Mo interstitial impurity inside a free-standing trigonal-prismatic (2H) WSe2 monolayer / HSE / most stable charge with Fermi level in mid gap 0.00 e / highest stable charge 1 e / lowest stable charge -1 e
free-standing 2H-MoS2 monolayer with an adsorbed Pt atom / r2SCAN+rVV10 / most stable charge with Fermi level in mid gap 0.00 e
substitutional Nb on the Mo site in freestanding 2H-MoTe2 monolayer / r2SCAN+rVV10 / most stable charge with Fermi level in mid gap -1 e
a vacancy of Cl in free-standing monolayer ZrNCl (β) / dielectric-dependent range-separated hybrid r2SCAN / most stable charge with Fermi level in mid gap 1 e / highest stable charge 1 e / lowest stable charge 0.00 e
O adatom on a freestanding 1T-phase SnS2 monolayer / HSE / most stable charge with Fermi level in mid gap 0.00 e / highest stable charge 2 e / lowest stable charge 0.00 e
free-standing 2H-WS2 monolayer with W replacing one S atom and a neighbouring S atom missing from the same plane / HSE / most stable charge with Fermi level in mid gap 0.00 e / highest stable charge 1 e / lowest stable charge -1 e
N_P in single-layer phosphorene without substrate / rev-vdW-DF2 / most stable charge with Fermi level in mid gap 0.00 e
Sn substitutional at the In site of freestanding single-layer InSe / dielectric-dependent range-separated hybrid r2SCAN / most stable charge with Fermi level in mid gap 1 e / highest stable charge 1 e / lowest stable charge -1 e
Co interstitial impurity inside a free-standing trigonal-prismatic (2H) MoSe2 monolayer / HSE (remark: a charge is only barely stable) / most stable charge with Fermi level in mid gap 0.00 e / highest stable charge 1 e / lowest stable charge -1 e
C_Se in free-standing puckered monolayer GeSe / r2SCAN+rVV10 / most stable charge with Fermi level in mid gap 0.00 e
Ge_B–V_N complex in free-standing monolayer h-BN / rev-vdW-DF2 / most stable charge with Fermi level in mid gap 0.00 e
O_Se in a penta-PdSe2 single layer without substrate / HSE / most stable charge with Fermi level in mid gap 0.00 e / only stable charge 0.00 e
K adatom on a freestanding 1T-phase PtSe2 monolayer / r2SCAN+rVV10 / most stable charge with Fermi level in mid gap 1 e
Zn on Ga's site in free-standing monolayer GaTe / HSE / most stable charge with Fermi level in mid gap -1 e / highest stable charge 1 e / lowest stable charge -1 e
O on an outer site of N in free-standing monolayer MoSi2N4 / r2SCAN+rVV10 / most stable charge with Fermi level in mid gap 1 e
gold ad-atom on a free-standing SnO sheet one layer thick / rev-vdW-DF2 / most stable charge with Fermi level in mid gap -1 e